When Eu3Pd4As4 (space group Pmmm) is calculated with DFT (r2SCAN), the elastic constant C$_{44}$ is 41.6 GPa, the elastic constant C$_{55}$ is 37.5 GPa and the elastic constant C$_{66}$ is 37.2 GPa.

We ran DFT (r2SCAN) on Ti$_2$V$_4$Al$_3$ (space group C2/m) and found that its elastic constant C$_{46}$ is 35.6 GPa.

When Sc$_3$Zn$_3$O (space group Fd$\bar{3}$m) is calculated with DFT (r2SCAN), the elastic constant C$_{11}$ is 229 GPa, the elastic constant C$_{12}$ is 51.6 GPa and the elastic constant C$_{44}$ is 78.4 GPa.

When Ce(OH)$_2$Cl (space group P2$_1$/m) is calculated with r²SCAN+U, the elastic constant C$_{11}$ is 77.6 GPa, the elastic constant C$_{12}$ is 38.9 GPa, the elastic constant C$_{13}$ is 25.0 GPa, the elastic constant C$_{22}$ is 129 GPa, the elastic constant C$_{23}$ is 46.9 GPa and the elastic constant C$_{33}$ is 91.8 GPa.

We ran DFT (r2SCAN) on AgHgPS$_4$ (space group Pc) and found that its elastic constant C$_{44}$ is 16.3 GPa, its elastic constant C$_{55}$ is 16.9 GPa, its elastic constant C$_{66}$ is 12.7 GPa, its elastic constant C$_{15}$ is 3.8 GPa, its elastic constant C$_{25}$ is -2.0 GPa and its elastic constant C$_{35}$ is -2.1 GPa.

When YAu2ZnGa (space group I-4m2) is calculated with DFT (r2SCAN) (remark: elastically unstable), the elastic constant C$_{11}$ is 106 GPa, the elastic constant C$_{12}$ is 109 GPa, the elastic constant C$_{13}$ is 93.3 GPa, the elastic constant C$_{33}$ is 161 GPa, the elastic constant C$_{44}$ is 38.0 GPa and the elastic constant C$_{66}$ is 40.5 GPa.

When ZnMnF4 (space group C2/c) is calculated with r²SCAN+U, the elastic constant C$_{44}$ is 30.9 GPa, the elastic constant C$_{55}$ is 43.1 GPa, the elastic constant C$_{66}$ is 7.8 GPa, the elastic constant C$_{15}$ is 8.2 GPa, the elastic constant C$_{25}$ is -4.5 GPa and the elastic constant C$_{35}$ is -10.1 GPa.

We ran DFT (r2SCAN) on Nb$_4$VMo$_3$ (space group Pmmm) and found that its elastic constant C$_{11}$ is 337 GPa, its elastic constant C$_{12}$ is 130 GPa, its elastic constant C$_{13}$ is 128 GPa, its elastic constant C$_{22}$ is 283 GPa, its elastic constant C$_{23}$ is 176 GPa and its elastic constant C$_{33}$ is 275 GPa.

When AgZnCrF$_6$ (space group P$\bar{3}$1c) is calculated with r²SCAN+U, the elastic constant C$_{11}$ is 111 GPa, the elastic constant C$_{12}$ is 68.6 GPa, the elastic constant C$_{13}$ is 42.9 GPa, the elastic constant C$_{33}$ is 50.4 GPa, the elastic constant C$_{44}$ is 15.5 GPa and the elastic constant C$_{15}$ is 6.0 GPa.

When Zr$_2$V$_3$W (space group R$\bar{3}$m) is calculated with DFT (r2SCAN), the elastic constant C$_{11}$ is 182 GPa, the elastic constant C$_{12}$ is 111 GPa, the elastic constant C$_{13}$ is 115 GPa, the elastic constant C$_{33}$ is 192 GPa, the elastic constant C$_{44}$ is 27.8 GPa and the elastic constant C$_{14}$ is 3.9 GPa.

When calcium hexafluoroplumbate (CaPbF$_6$) (space group Fm$\bar{3}$m) is calculated with DFT (r2SCAN), the elastic constant C$_{11}$ is 151 GPa, the elastic constant C$_{12}$ is 9.6 GPa and the elastic constant C$_{44}$ is 7.6 GPa.

When (NH$_4$)$_2$Cu$_3$(PO$_3$F)$_4$ (space group P2$_1$/c) is calculated with r²SCAN+rVV10, the elastic constant C$_{44}$ is 28.7 GPa, the elastic constant C$_{55}$ is 22.5 GPa, the elastic constant C$_{66}$ is 14.8 GPa, the elastic constant C$_{15}$ is -11.6 GPa, the elastic constant C$_{25}$ is -10.4 GPa and the elastic constant C$_{35}$ is -3.1 GPa.